{"formula": "InGaZnO4", "sg": "P2/m", "case": "Al on Ga's site next to interstitial O, Ga and Zn ordered in rows, charge -2, C1 symmetry", "xc": "RPBE at r2SCAN's lattice", "remark": "the structure may be metastable in r2SCAN", "mean separation of the defect's aluminum atom from 3 neighbouring oxygen atoms [Å]": 1.794, "O–Ga bond length at the defect [Å]": 1.879}
{"formula": "hexagonal La2O3", "case": "Al-vacancy pair (Al(La)–Va(O)), q = 0 e, O site (CN = 4), C1 symmetry, approximately Cs", "xc": "HSE06 at r2SCAN's lattice", "mean separation of the defect's aluminum atom from 3 neighbouring oxygen atoms [Å]": 1.852}